Computed values

Task: estimate the mBJ result for CsAgCdTe2 (I-4m2, #119).
Answer: mean electron effective mass 0.26 m_e

Task: estimate the LDA result for C6H8Te4 (P1, #1) (4 GPa).
Answer: mean electron effective mass 0.71 m_e